Crystal; System; Method; Remark; ¹⁷O quadrupole coupling C_Q (eQV_zz/h) [MHz]
am-InGaZnO4; O atom (bonded to 1 In and 2 Ga at 1.79 to 2.13 Å), melt-quench model no. 4, without defects; LAK on r2SCAN geometries; "such values missed their lab check; a learned potential made the glass"; -4.06